Calculated properties

B2GP-PLYP-D3(BJ)//ωB97X-D3(BJ) run on dissociative ionization of gaseous SiS by electron impact to form Si⁺ + S + 2 e⁻ (remark: not checked against measurements) finished: thermochemical threshold energy at 0 K = 14.18 eV